First-principles data

PtS [P4₂/mmc], at 5 gigapascals | DFT-PBEsol | volume change: -3.305 %
δ-Al3Ni2 [P-3m1], at 4 GPa | DFT-PBEsol | volume change: -2.615 %
hexagonal-diamond Ge [P6₃/mmc], at 6 gigapascals | DFT-PBEsol | volume change: -7.222 %
Ruddlesden-Popper Ba₂SnO₄, at 3 gigapascals | DFT-PBEsol | volume change: -2.525 %
hafnon (HfSiO₄), at 12 gigapascals | DFT-PBEsol | volume change: -4.579 %
Sr₂ZnN₂ [I4/mmm], at 5 gigapascals | DFT-PBEsol | volume change: -5.915 %
ordered AlP₀.₅Sb₀.₅ [P4̄m2], at 2 gigapascals | DFT-PBEsol | volume change: -2.758 %
AlB2-type VB₂ [P6/mmm], at 15 gigapascals | DFT-PBEsol | volume change: -4.526 %
BaAlGeH [P3m1], at 4 GPa | DFT-PBEsol | volume change: -6.979 %
LaAlGe [I4₁md], at 0.5 gigapascals | DFT-PBEsol | volume change: -0.628 %
famatinite (Cu₃SbS₄), at 4 gigapascals | DFT-PBEsol | volume change: -4.316 %
wurtzite CdTe [P6₃mc], at 1.5 gigapascals | DFT-r2SCAN | volume change: -3.346 %
ordered AlAs₀.₅Sb₀.₅ [P4̄m2], at 4 gigapascals | DFT-PBEsol | volume change: -5.573 %
hexagonal ZnTe [P6₃mc], at 4.5 gigapascals | DFT-PBEsol | volume change: -7.267 %
ordered Sc₀.₅In₀.₅N [R3m], at 10 gigapascals | DFT-PBEsol | volume change: -6.023 %
rhombohedral Sb [R-3m], at 0.5 GPa | DFT-PBEsol | volume change: -1.132 %